Computed values

[DFT (r2SCAN)] magnesium chromium aluminum oxide MgCrAlO4 (Imma, #74): frequency of the highest optical mode at Γ in the computed cell = 747.4 cm^-1, largest atomic spin magnetic moment = 2.475 Bohr magnetons
[PET-MAD-S 1.6 (machine-learned potential)] Ag3KCl5F (Amm2, #38): frequency of the highest optical mode at Γ in the computed cell = 295.1 cm^-1
[PET-OMat-S (machine-learned potential)] intermetallic Mg3Pb3Cu4In4 (C2/m, #12): frequency of the highest optical mode at Γ in the computed cell = 224.3 cm^-1, energy relative to the composition-weighted average of Mg3Cu2In2 and Pb3Cu2In2 in their Cmmm forms = 5.490 meV/atom
[PET-OMat-S+D3(BJ) (machine-learned potential)] AsPSe3 (C2/m, #12): frequency of the highest optical mode at Γ in the computed cell = 373.4 cm^-1
[PET-OMAD-S (machine-learned potential)] Ag4Sr4TeS3Br4 (I4mm, #107): frequency of the highest optical mode at Γ in the computed cell = 215.9 cm^-1
[MACE-MPA-0 (machine-learned potential)] Ag6SbAsO8 (P23, #195): frequency of the highest optical mode at Γ in the computed cell = 686.6 cm^-1
[PET-OMat-S (machine-learned potential)] PbLi2GeS2Se2 (P2, #3): frequency of the highest optical mode at Γ in the computed cell = 374.6 cm^-1
[DFT-PBEsol] ordered Sn0.5Ge0.5PtO4 (Immm, #71): frequency of the highest optical mode at Γ in the computed cell = 783.9 cm^-1
[MACE-MPA-0 (machine-learned potential)] ordered Rb2Al2.5In0.5 (Imm2, #44): frequency of the highest optical mode at Γ in the computed cell = 297.3 cm^-1
[DFT-PBEsol] ordered Li2Ba0.5Sr0.5O2 (C2/m, #12): frequency of the highest optical mode at Γ in the computed cell = 562.8 cm^-1
[DFT (r2SCAN)] Y4Sc2O9 (P21/c): frequency of the highest optical mode at Γ in the computed cell = 764.8 cm^-1
[GFN1-xTB (tight binding)] Al6P2As3Sb (Pmm2): frequency of the highest optical mode at Γ in the computed cell = 430.5 cm^-1
[PET-MAD-S 1.6+D3(BJ) (machine-learned potential)] ordered Ba2.5Sr0.5TaN3 (Amm2, #38): frequency of the highest optical mode at Γ in the computed cell = 726.5 cm^-1
[DFT-PBEsol] KO3I (P21/m, #11): frequency of the highest optical mode at Γ in the computed cell = 773.3 cm^-1
[PET-MAD-S 1.6 (machine-learned potential)] Cs2GeF2Br4 (I4/mmm, #139): frequency of the highest optical mode at Γ in the computed cell = 574.4 cm^-1
[PET-OMAD-S (machine-learned potential)] SnCs2Br2Cl2I2 (Fmmm, #69): frequency of the highest optical mode at Γ in the computed cell = 272.4 cm^-1, energy relative to the composition-weighted average of Cs2SnBr4I2 and Cs2SnCl4I2 in their I4/mmm forms = 2.457 meV/atom
[MACE-MPA-0 (machine-learned potential)] BaSrRu2O6 (Imm2): frequency of the highest optical mode at Γ in the computed cell = 568.2 cm^-1
[DFT-PBEsol] ordered LaAl0.75Ga0.25O3 (P-1, #2): frequency of the highest optical mode at Γ in the computed cell = 741.0 cm^-1
[SevenNet-0 (machine-learned potential)] Cu4Sc2Lu2O4SeS3 (I4mm, #107): frequency of the highest optical mode at Γ in the computed cell = 588.5 cm^-1
[PET-MAD-S 1.6+D3(BJ) (machine-learned potential)] francium sodium silver sulfide Fr4Na3AgS4 (C2/m, #12): frequency of the highest optical mode at Γ in the computed cell = 308.2 cm^-1, energy relative to the composition-weighted average of FrAgS and FrNaS in their Cmcm forms = -1.101 meV/atom
[DFT (r2SCAN)] PbGeN6Br2 (Pm, #6): frequency of the highest optical mode at Γ in the computed cell = 2211 cm^-1
[MACE-MPA-0 (machine-learned potential)] ordered Ba0.5Sr2.5InGaSn2 (C2, #5): frequency of the highest optical mode at Γ in the computed cell = 186.1 cm^-1, energy relative to the composition-weighted average of Ba3InGaSn2 and Sr3InGaSn2 in their Imm2 forms = 9.485 meV/atom
[EAM (force field)] intermetallic Mo2W2PdPt7 (Pmm2, #25): frequency of the highest optical mode at Γ in the computed cell = 185.9 cm^-1, energy relative to the composition-weighted average of MoWPt4 and MoWPd4 in their Pmmn forms = 1.868 meV/atom
[SevenNet-0 (machine-learned potential)] ordered Ta0.25Nb0.75O2F (Pmm2, #25): frequency of the highest optical mode at Γ in the computed cell = 978.9 cm^-1, energy relative to the composition-weighted average of TaO2F and NbO2F in their Imma forms = -1.527 meV/atom